First-principles data

[r2SCAN+rVV10] In-Ga-Bi compound In5Ga2Bi4 (space group P-1): enthalpy of formation = 0.07 eV/atom
[r2SCAN] Cs4AmF10 (cesium americium fluoride) (space group C2/m): Am local moment = 3.82 Bohr magnetons
[r2SCAN] AsPd14Sb (space group Amm2): mean Bader effective charge QB of Pd = -0.07 e, mean Bader effective charge QB of Sb = 0.76 e, mean Bader effective charge QB of As = 0.21 e
[r2SCAN+rVV10] La8Ir3PdTe4 (lanthanum iridium palladium telluride) (space group R-3m): minimum lanthanum–iridium bond distance d_min = 2.92 angstrom, minimum lanthanum–palladium bond distance d_min = 3.01 angstrom, minimum lanthanum–tellurium bond distance d_min = 3.25 angstrom